First-principles data

Formula & Space group & Method & Remark & Hole effective mass m_h* harmonically averaged over directions [m_e] \\
\hline
Ba2SnPbO6 & Fm-3m & DFT-HSE06 & doubtful & 0.557 \\
LuScCu2O2S2 & P4mm & DFT-r2SCAN & - & 0.845 \\
CdPbO3 & R-3 & DFT-r2SCAN & doubtful: the gap is so narrow that the bands may be inverted & 1.985 \\
SnSi5C6 & P-4m2 & DFT-r2SCAN & doubtful & 0.562 \\